Simulation summary

formula, space group, theory, result
La₅Si₂Bi, I4/mcm, r2SCAN, ΔEf -0.79 eV/atom
Sr₂EuSe₃, P3̄m1, r²SCAN+rVV10, Eu magnetic moment 6.85 μB
Zr₅Pb₃Si, P6₃/mcm, r2SCAN, number of electrons in occupied 4d states per Zr atom 3.1; mean energy of the filled zirconium 4d states measured from the Fermi level -1.76 eV; number of electrons in occupied 6s states per Pb atom 1.4; mean energy of the filled lead 6s states measured from the Fermi level -9.14 eV; number of electrons in occupied 6p states per Pb atom 2.9; mean energy of the filled lead 6p states measured from the Fermi level -2.58 eV
BaBe2(AsO4)2, P-3m1, HSE06, calculated direct gap Eg^dir 5.96 eV; calculated energy gap including spin-orbit interaction 5.96 eV
Fe₅Co, P4/mmm, r2SCAN, ρλ figure of merit along the worst transport axis 11.5 ×10⁻¹⁶ Ω m²; spin polarization of the current 57 %
BaSrAg, I4mm, r2SCAN, free-carrier plasma energy without interband screening 3.31 eV; minimum unscreened ħω_p over polarizations 2.98 eV; lowest plasmon energy 5.77 eV; negative of the ratio of the real to the imaginary part of the permittivity at 633 nm 0.87; fraction of incident sunlight absorbed by an opaque specimen 44 %; T_vis of a 10 nm film 53 %
Eu₃SiO₆, Cmc2₁, r2SCAN, plasma frequency ωp 0.30 eV; Fermi-surface rms average of vF 0.20 ×10⁵ m/s; bulk resistivity × electron mean free path 127 ×10⁻¹⁶ Ω m²; smallest intraband plasma frequency 0.14 eV; largest principal plasma frequency 0.40 eV; ρλ product along the best axis 85.8 ×10⁻¹⁶ Ω m²
Tl₃ThCl₇, Cm, r²SCAN+rVV10, electron density-of-states effective mass 5.7 m_e; conduction-band effective DOS at room temperature 3.4e+20 cm⁻³; energy separation between the two lowest conduction bands 0.04 eV; effective hole mass 1.9 m_e; DOS effective mass m*_DOS (holes) 3.6 m_e; effective valence band density of states (300 K) 1.7e+20 cm⁻³
Sm₄Pd₁₀In₂₁, C2/m, r2SCAN, avg. Bader vol. (Sm) 20.1 Å3; avg. Bader vol. (Pd) 21.3 Å3; avg. Bader vol. (In) 21.3 Å3
LaIrGe₂Si, I4mm, r2SCAN, average volume per atom 19.4 Å³/atom
black ZnP₂, -, r2SCAN, average partial charge on zinc by Bader partitioning 0.66 e; average partial charge on phosphorus by Bader partitioning -0.33 e
C8H10CdClN5O2S2, P21, r²SCAN+rVV10, bulk modulus B 20 GPa